DFT results

At the r²SCAN level, Mn$_{2}$AsPSe$_{8}$ [No. 2] (remark: doubtful: it includes the strain energy of another functional's geometry) shows a mixing enthalpy with respect to C2/m MnAsSe$_{4}$ and C2/m MnPSe$_{4}$ of 1.321 meV atom⁻¹.